First-principles data

1. orthorhombic NbCuAl (Amm2): DFT (r2SCAN) net magnetic moment μ 0.00 Bohr magnetons per atom
2. trigonal Ba2Ir (P-3m1): r2SCAN+rVV10 net magnetic moment μ 0.04 Bohr magnetons per atom